compound & symmetry & case & method & remark & result \\
\hline
Ba1 Pd2 Zn5 & Immm & in the BaPd₂Al₅ lattice & DFT-PBEsol & - & density of states within about 0.2 eV of the Fermi energy 0.460 states/eV per atom \\
Ti6PtIn & Pm-3 & at 1.5 GPa & DFT-r2SCAN & - & density of states within about 0.2 eV of the Fermi energy 1.057 states/eV per atom \\
Ag2 As1 Ga1 Se4 & I4̄ & - & DFT-r2SCAN & - & formation energy -0.23 eV per atom \\
C₁₈H₁₀Cl₂Bi₂ & P2₁/c & - & HSE06+D3 & doubtful & hole effective mass (harmonic mean over directions) 2.506 mₑ \\
Ag1 Co2 Nb1 & Fm3̄m & - & LAK & - & density of states within about 0.4 eV of the Fermi energy 0.616 states/eV per atom \\
La3Al15Hf5O37 & Cc & - & DFT-HSE06 & - & formation energy -3.19 eV per atom \\
C₇H₈N₄Te & P2₁ & - & HISS & - & theoretical E_gap 2.69 eV \\
As1 C1 Nb1 Zr1 & P3̄m1 & biaxial ε∥ = +1.2%, (101̄0) plane & DFT-r2SCAN & - & mean atomic volume 15.6 Å^3/atom \\
TaNi4 & R-3m & - & PET-OMat-S (machine-learned potential) & - & lowest optical phonon frequency at Γ (imaginary shown as negative) 66.66 cm-1 \\
Al2 As2 In2 N1 P1 & Aem2 & - & PET-OMAD-S (machine-learned potential) & - & mean atomic volume 21.1 Å^3/atom \\
Tl₂Te (dithallium telluride) & P3̄m1 & biaxial ε∥ = +1.5%, (0001) plane & DFT-HSE06 & - & lattice constant c 5.496 angstrom; density 7.839 g cm⁻³; average nearest-neighbour interatomic distance 3.261 angstrom; shortest Tl–X distance (X in the first shell) 3.261 angstrom; lattice strain perpendicular to the (0001) planes -2.447 % \\
As1 In4 N1 P2 & P3m1 & - & GFN1-xTB (tight binding) & - & incompressibility 60 GPa \\